## Au5Cr3 (No. 65)
r²SCAN results
remark: not the ground state
longitudinal wave speed cL in a polycrystal: 3.437 km/s
polycrystalline transverse sound velocity: 1.484 km/s
Debye temperature (elastic): 193.8 K

## InIr2Mg (No. 225), (110)-oriented surface, thickness t = 4.5 Å
r²SCAN results
surface energy σ: 1.61 J/m^2

## ordered Sn0.5Ge0.5Te (No. 6), indium substituting for germanium (site 2 of 2), 1 of 8 replaced
GGA-PBEsol results
substitution energy: -0.42 eV

## GaInSeTe (No. 156), neutral selenium vacancy (site 2 of 3), 36-site supercell, all Δμ = 0 relative to the elemental phases
HSE06+D3(BJ) results
remark: doubtful: it includes the strain energy of another functional's geometry
formation energy: 3.30 eV

## ScLa2Te2S2 (No. 139)
r²SCAN results
electronic density of states near the Fermi level (within about 0.4 eV): 0.742 states/eV per atom

## Ta4NiP (P4/mcc)
rMS-RPBEl results
remark: doubtful: it includes the strain energy of another functional's geometry
heat of formation: -0.47 eV per atom

## β-indium(II) selenide, iridium substituting for indium, 1 of 16 replaced
LDA results
remark: doubtful: it includes the strain energy of another functional's geometry
substitution energy: 2.62 eV

## ScK2CsP2O8 (No. 164), sodium substituting for potassium, 1 of 4 replaced
HSE results
calculated largest energy gap near the Fermi level: 6.149 eV
calculated gap between the highest occupied and lowest unoccupied levels: 6.149 eV